NaBeAs [P63/mmc] was studied in DFT (LDA), where its formation enthalpy equals -0.40 eV/atom. Within MACE-MPA-0 (machine-learned potential), FePdNi<sub>2</sub> [R3m, rhombohedral] is found to have a formation enthalpy of 0.06 eV/atom.